Simulation summary

Calculations on a neutral S vacancy (site 7 of 7) in Sn4S7Se (P3m1) (36-atom cell) with r2SCAN+D3(BJ) yield a mean outward shift of the defect site's first shell of neighbours of 0.059 Å and a largest shift of a host atom of 0.630 Å.